Calculated properties

According to r2SCAN+rVV10, a MAX-phase V2GaC(0001)/cubic FeNi3(111) stack has an interfacial work of separation of 5.14 J m⁻², a minimum atom–atom distance between film and substrate of 2.31 Å and a work function of V2GaC minus that of FeNi3 of -0.24 eV.